DFT results

Compound  Space group  System  Functional  Result  experimental value
Mg₆WTeO₁₂  #148  -  PBEsol  bulk modulus K 136 GPa  -
fluorite TiO2  Fm-3m  at 7.5 GPa  PBEsol  crystal density 4.979 g cm⁻³; mean distance to the closest neighbouring atom 2.053 Å; minimum pair distance r_min around Ti sites 2.053 Å  TiO2 (rutile, P42/mnm) at ambient pressure: density 4.25 g/cm³